{"compound": "VCl2", "space_group": "Fd-3m", "method": "r²SCAN+U", "cell volume per atom [Å3/atom]": 22.5}
{"compound": "orthorhombic Cr2MnB3", "space_group": "Cmcm, No. 63", "method": "DFT (PBE)", "site magnetic moment (max.) [μ_B]": 1.66, "μ_0M_s [T]": 0.41, "absolute DOS spin polarization at EF [%]": 11, "E(lowest non-FM order) − E(FM) [meV per magnetic atom]": 3}
{"compound": "monoclinic BaAgSe2", "space_group": "C2/m, No. 12", "method": "HSEsol", "total magnetic moment per atom [μB/atom]": 0.00}
{"compound": "monoclinic Si4HBr", "space_group": "P2/m, No. 10", "method": "r²SCAN+D4", "formation energy per atom [eV/atom]": -0.15}
{"compound": "monoclinic Tl2Hg3Se4", "space_group": "P2/c, No. 13", "method": "r²SCAN+rVV10", "total magnetic moment per atom [μB/atom]": 0.00}
{"compound": "KReO4", "space_group": "I41/a", "system": "gap: HSE06, wavelength: 589, thickness: 500", "method": "r2SCAN meta-GGA", "calculated Kane energy at the minimum direct band gap [eV]": 0.00}
{"compound": "trigonal Pb2Bi2S5", "space_group": "P-3m1, No. 164", "method": "r²SCAN+rVV10", "formation energy per atom [eV/atom]": -0.53}
{"compound": "orthorhombic GdSb2", "space_group": "Cmce, No. 64", "method": "r²SCAN+rVV10", "formation energy per atom [eV/atom]": -0.89}
{"compound": "monoclinic Hg2Fe3O2F7", "space_group": "C2/m, No. 12", "method": "r²SCAN+U", "site magnetic moment (max.) [μ_B]": 4.08, "μ_0M_s [T]": 0.00, "E(lowest non-FM order) − E(FM) [meV per magnetic atom]": -138}
{"compound": "rhombohedral Li7N2F", "space_group": "R-3m, No. 166", "method": "DFT (PBE)", "formation energy per atom [eV/atom]": -0.83}
{"compound": "monoclinic Na(NH3)NH2", "space_group": "Cc, No. 9", "method": "r2SCAN meta-GGA", "calculated Eg (direct) [eV]": 3.06}
{"compound": "CsGa3", "space_group": "I-4m2", "method": "r2SCAN meta-GGA", "theoretical density [g/cm³]": 5.46, "decomposition energy ΔEd (compound minus competing phases) [meV/atom]": -39, "cohesive energy [eV/atom]": 2.53}
{"compound": "orthorhombic Co2GeO4 (cobalt orthogermanate)", "space_group": "Imma, No. 74", "method": "r²SCAN+U", "theoretical density [g/cm³]": 6.00, "decomposition energy ΔEd (compound minus competing phases) [meV/atom]": 274}
{"compound": "tetragonal CdVF4", "space_group": "I41md, No. 109", "method": "HSE06 hybrid DFT", "calculated band gap [eV]": 1.36}
{"compound": "orthorhombic ScMgB", "space_group": "Cmcm, No. 63", "method": "r2SCAN meta-GGA", "total magnetic moment per atom [μB/atom]": 0.00}
{"compound": "tetragonal Ba4MnO4N", "space_group": "P4/nmm, No. 129", "method": "r2SCAN meta-GGA", "calculated Eg (direct) [eV]": 0.71}
{"compound": "rhombohedral CsBiO3", "space_group": "R-3, No. 148", "method": "r2SCAN meta-GGA", "formation energy per atom [eV/atom]": -1.24}
{"compound": "orthorhombic GdO(NO3) (gadolinium oxynitrate)", "space_group": "Aem2, No. 39", "method": "r²SCAN+rVV10", "formation energy per atom [eV/atom]": -1.82}
{"compound": "tetragonal CsVTe2", "space_group": "I-4m2, No. 119", "method": "DFT (PBE)", "theoretical density [g/cm³]": 4.76, "decomposition energy ΔEd (compound minus competing phases) [meV/atom]": 103, "cohesive energy [eV/atom]": 3.25, "DOS(EF) [per eV per atom]": 0.41}
{"compound": "tetragonal Ag3W4O13", "space_group": "I4/mmm, No. 139", "method": "r2SCAN meta-GGA", "theoretical density [g/cm³]": 8.51, "decomposition energy ΔEd (compound minus competing phases) [meV/atom]": 105, "cohesive energy [eV/atom]": 5.65, "DOS(EF) [per eV per atom]": 0.06}
{"compound": "monoclinic strontium carbide", "method": "HSE06 hybrid DFT", "total magnetic moment per atom [μB/atom]": 0.00}
{"compound": "orthorhombic CsPbBr2Cl", "space_group": "Pnma, No. 62", "method": "PBEsol, Reuss's bound at 300 K", "Reuss lower bound on the bulk modulus at T = 300 K from GGA-PBEsol [GPa]": 19}
{"compound": "orthorhombic Lu2In", "space_group": "Pnma, No. 62", "method": "r2SCAN meta-GGA", "total magnetic moment per atom [μB/atom]": 0.00}
{"compound": "tetragonal Th2Mn3Ge2C2", "space_group": "I4/mmm, No. 139", "method": "r2SCAN meta-GGA", "site magnetic moment (max.) [μ_B]": 3.68, "μ_0M_s [T]": 0.00, "absolute DOS spin polarization at EF [%]": 0.0, "E(lowest non-FM order) − E(FM) [meV per magnetic atom]": -200}
{"compound": "trigonal K2TeO3 (potassium tellurite)", "space_group": "P-3, No. 147", "method": "r2SCAN meta-GGA", "ε_elec from r2SCAN": 2.71}
{"compound": "trigonal Hf9Zr4Fe23", "space_group": "P31m, No. 157", "method": "r2SCAN meta-GGA", "theoretical density [g/cm³]": 10.05, "decomposition energy ΔEd (compound minus competing phases) [meV/atom]": 45, "cohesive energy [eV/atom]": 5.39, "DOS(EF) [per eV per atom]": 0.55}
{"compound": "orthorhombic CaCu5As3", "space_group": "Cmcm, No. 63", "method": "r²SCAN+rVV10", "cell volume per atom [Å3/atom]": 15.9}
{"compound": "monoclinic Ag4P2O7", "space_group": "Cm, No. 8", "method": "r2SCAN meta-GGA", "formation energy per atom [eV/atom]": -1.39, "observed": "Ag4P2O7 (phase not stated): formation enthalpy = -453 kcal/mol (298 K)"}
{"compound": "monoclinic LiGaSi2O6", "space_group": "C2, No. 5", "system": "temperature: 800", "method": "PET-MAD", "average coefficient of linear thermal expansion between 300 K and 800 K from MD simulations using a universal machine-learning potential [10⁻⁶/K]": -0.6, "max-to-min spread Δα of the unit-cell axial expansivities between 300 and 800 K in MD simulations using a universal potential [10⁻⁶/K]": 9.5}
{"compound": "orthorhombic antiperovskite Ba3GeO", "method": "r²SCAN+rVV10", "theoretical density [g/cm³]": 5.45, "decomposition energy ΔEd (compound minus competing phases) [meV/atom]": -34, "cohesive energy [eV/atom]": 4.28}
{"compound": "NaClF2", "space_group": "R-3m", "method": "HSE06 hybrid DFT", "calculated band gap [eV]": 4.20}
{"compound": "orthorhombic PbPd3O6", "space_group": "Cmmm, No. 65", "method": "r2SCAN meta-GGA", "remark": "the magnetic order is undecided", "site magnetic moment (max.) [μ_B]": 0.08, "μ_0M_s [T]": 0.05, "absolute DOS spin polarization at EF [%]": 14, "E(lowest non-FM order) − E(FM) [meV per magnetic atom]": 1}